Relaxed structures from a DFT study of atomic H adsorbed on Si-terminated CoSi2(111) precovered with 2.7 Me-amd per nm²

They can include metastable forms and reference structures, such as a clean host or a free molecule. Learned potentials proposed many of the starting structures, and made any amorphous part.

A slab (C16Co48H36N8Si96), relaxed in rev-vdW-DF2 with the first 72 atoms held:
204
Lattice="13.1029 0 0 -6.5515 11.3475 0 0 0 27.5" pbc="T T F"
Si 4.368 0 6
Si 10.919 0 6
Si 1.092 1.891 6
Si 7.643 1.891 6
Si -2.184 3.783 6
Si 4.368 3.783 6
Si 1.092 5.674 6
Si 7.643 5.674 6
Si -2.184 7.565 6
Si 4.368 7.565 6
Si -5.46 9.456 6
Si 1.092 9.456 6
Co 2.184 0 6.772
Co 8.735 0 6.772
Co -1.092 1.891 6.772
Co 5.46 1.891 6.772
Co 2.184 3.783 6.772
Co 8.735 3.783 6.772
Co -1.092 5.674 6.772
Co 5.459 5.674 6.772
Co -4.368 7.565 6.772
Co 2.184 7.565 6.772
Co -1.092 9.456 6.772
Co 5.459 9.456 6.772
Si 0 0 7.544
Si 6.551 0 7.544
Si 3.276 1.891 7.544
Si 9.827 1.891 7.544
Si 0 3.783 7.544
Si 6.551 3.783 7.544
Si -3.276 5.674 7.544
Si 3.276 5.674 7.544
Si 0 7.565 7.544
Si 6.551 7.565 7.544
Si -3.276 9.456 7.544
Si 3.276 9.456 7.544
Si 2.184 0 9.088
Si 8.735 0 9.088
Si -1.092 1.891 9.088
Si 5.46 1.891 9.088
Si 2.184 3.783 9.088
Si 8.735 3.783 9.088
Si -1.092 5.674 9.088
Si 5.459 5.674 9.088
Si -4.368 7.565 9.088
Si 2.184 7.565 9.088
Si -1.092 9.456 9.088
Si 5.459 9.456 9.088
Co 0 0 9.861
Co 6.551 0 9.861
Co 3.276 1.891 9.861
Co 9.827 1.891 9.861
Co 0 3.783 9.861
Co 6.551 3.783 9.861
Co -3.276 5.674 9.861
Co 3.276 5.674 9.861
Co 0 7.565 9.861
Co 6.551 7.565 9.861
Co -3.276 9.456 9.861
Co 3.276 9.456 9.861
Si 4.368 0 10.633
Si 10.919 0 10.633
Si 1.092 1.891 10.633
Si 7.643 1.891 10.633
Si -2.184 3.783 10.633
Si 4.368 3.783 10.633
Si 1.092 5.674 10.633
Si 7.643 5.674 10.633
Si -2.184 7.565 10.633
Si 4.368 7.565 10.633
Si -5.46 9.456 10.633
Si 1.092 9.456 10.633
Si 6.547 0.025 12.192
Si 3.277 1.873 12.179
Si 9.819 1.875 12.169
Si -0.011 3.738 12.182
Si 6.59 3.806 12.175
Si 3.275 5.669 12.166
Si 9.814 5.669 12.171
Si -0.021 7.579 12.173
Si 6.601 7.563 12.184
Si -3.286 9.474 12.171
Si 3.274 9.462 12.172
Si -6.521 11.323 12.18
Co 10.935 0.003 12.917
Co 4.386 3.777 12.898
Co 10.871 3.752 12.941
Co 1.086 5.665 12.916
Co -2.234 7.588 12.93
Co 4.383 7.562 12.901
Co 1.091 9.469 12.935
Co 1.116 1.854 12.995
Co 7.665 1.92 12.977
Co -5.412 9.454 13.04
Co -2.204 11.339 12.974
Co 7.692 5.676 13.052
Si 2.194 3.78 13.648
Si -1.105 5.666 13.562
Si 5.463 5.675 13.623
Si 2.183 7.564 13.645
Si 5.468 9.45 13.622
Si 8.745 0.007 13.697
Si -1.077 1.88 13.698
Si 5.47 1.902 13.668
Si -1.081 9.451 13.708
Si 8.726 3.777 13.841
Si 8.73 7.569 13.848
Si -4.355 11.338 13.85
Si 10.933 0.017 15.208
Si 10.882 3.728 15.239
Si 4.365 3.776 15.184
Si 1.089 5.661 15.224
Si -2.186 7.567 15.209
Si 4.334 7.57 15.202
Si 1.116 9.473 15.242
Si 1.121 1.832 15.327
Si 7.653 1.925 15.302
Si -2.16 11.328 15.273
Si 7.637 5.671 15.376
Si -5.452 9.455 15.373
Co -1.149 5.651 15.792
Co 5.46 1.868 15.949
Co 2.176 3.762 15.93
Co 5.424 5.668 15.874
Co 2.158 7.567 15.934
Co 5.431 9.465 15.87
Co 8.746 0.028 16.005
Co -1.048 1.94 16.005
Co -1.034 9.379 16.043
Co 8.725 3.777 16.379
Co -4.373 7.573 16.369
Co -4.335 11.309 16.374
Si -3.178 5.669 16.51
Si 9.918 1.801 16.643
Si 3.336 1.99 16.617
Si 3.27 5.669 16.573
Si -3.133 9.427 16.589
Si 3.277 9.447 16.61
Si 6.447 3.794 16.694
Si 0.007 3.946 16.717
Si -0.001 7.369 16.727
Si 6.439 7.572 16.657
Si 0.019 11.331 16.665
Si 6.479 11.33 16.705
H 4.356 0.138 18.444
N 8.756 3.716 18.409
N 8.732 7.47 18.409
N -4.287 11.257 18.41
N 6.457 3.739 18.523
H -2.262 3.921 18.476
N 0.254 4.465 18.527
N 0.239 6.871 18.534
N 6.43 7.49 18.482
H -2.292 7.722 18.484
N 6.516 11.198 18.529
H 4.385 3.949 18.588
H 4.373 7.817 18.554
H 4.433 11.293 18.57
H 0.617 2.417 18.655
H 0.607 8.926 18.668
C 7.651 3.615 19.134
C 10.018 3.635 19.142
C 0.282 5.667 19.143
C 7.614 7.378 19.114
C -5.388 11.177 19.144
C -3.022 11.317 19.144
C -3.112 7.433 19.153
C 5.172 7.442 19.212
C 0.524 3.27 19.341
C 5.204 3.643 19.257
C 0.502 8.07 19.35
C 5.268 11.202 19.279
H 10.22 2.607 19.5
H -2.882 6.422 19.539
H 4.902 6.415 19.511
H 4.999 2.611 19.59
H -2.809 10.377 19.685
H 5.119 10.267 19.844
H 3.532 0.798 19.877
H 1.468 3.362 19.904
H 1.437 7.974 19.924
H 11.764 0.709 19.977
H -0.3 3.043 20.042
H 10.033 4.312 20.016
H -3.115 8.139 20.004
H -0.33 8.299 20.038
H 5.192 4.314 20.133
H 5.198 8.082 20.109
C 7.72 3.326 20.613
C 0.438 5.664 20.648
C 7.618 7.143 20.605
C -5.319 11.102 20.648
H 8.387 2.47 20.794
H 1.507 5.657 20.927
H 6.761 6.523 20.899
H 8.536 6.642 20.931
H 6.737 3.085 21.029
H -4.542 10.395 20.97
H 1.501 0.737 21.073
H -0.025 4.78 21.098
H -0.014 6.552 21.101
H 6.829 10.796 21.086
H 8.131 4.18 21.174
H 7.541 8.094 21.159
